First-principles data

| Formula | Functional | Remark | Result |
|---|---|---|---|
| the reaction CH3CH2I* → CH2CH2I* + H* on Mo(110) | RPBE//rev-vdW-DF2 | the path may rise further; only an estimate, as no saddle converged; further bonds break past the saddle; the top lies below the separated reactants or products | activation barrier relative to the adsorbed reactant 0.19 eV; energy of the activated complex relative to the reactant in the gas phase -0.37 eV |
| O-transfer step from adsorbed CH$_3$O to the Ir(111) surface, CH$_3$O* → CH$_3$* + O* | r2SCAN+rVV10//rev-vdW-DF2 | the same calculation in rev-vdW-DF2 missed its lab check | activation barrier relative to the adsorbed reactant 1.48 eV |